DFT results

Crystal & Case & Method & Remark & ¹⁷O QCC (C_Q) [MHz] & Quadrupole asymmetry parameter η \\
\hline
amorphous InGaZnO4 & O atom (bonded to 2 In, 1 Ga and 1 Zn; 3.27 Å from the defect) at an O vacancy (charge 0; the missing O was bonded to 1 Ga and 3 Zn; nearest metals Zn at 1.7 Å, Zn at 1.8 Å, Ga at 1.8 Å, Zn at 2.6 Å and In at 3.4 Å) & r2SCAN meta-GGA & such values missed their lab check; a learned potential made the glass & 2.20 & 0.66 \\
amorphous In-Ga-Zn-O (In:Ga:Zn = 2:1:2) & O atom (bonded to 2 In and 1 Ga; 3.42 Å from the defect) at an O vacancy holding one H (charge +1; as H on metal; the missing O was bonded to 1 In, 1 Ga and 1 Zn; nearest metals Ga at 1.8 Å, Zn at 1.9 Å, In at 2.2 Å, In at 3.5 Å and Ga at 3.5 Å) & r2SCAN meta-GGA & such values missed their lab check; a learned potential made the glass & 5.58 & 0.30 \\